{"formula": "amorphous-phase InGaZnO4", "case": "Ga atom (neighbours O at 1.79, 1.82 and 1.88 Å; nearest metal Zn at 3.10 Å; 1.86 Å from the defect) with the most spin in its sphere at an O vacancy (charge +1; the missing O was bonded to 1 In, 1 Ga and 2 Zn; nearest metals Ga at 1.9 Å, Zn at 2.0 Å, In at 2.5 Å, Zn at 2.6 Å and Zn at 3.3 Å)", "xc": "HSE06 on r²SCAN geometries", "remark": "a learned potential made the glass; it may ionize in a larger cell; this form is never the stable one in HSE06", "net s spin on the atom (in its PAW sphere) [electrons]": 0.061, "net p spin on the atom (in its PAW sphere) [electrons]": 0.076, "net d spin on the atom (in its PAW sphere) [electrons]": 0.014}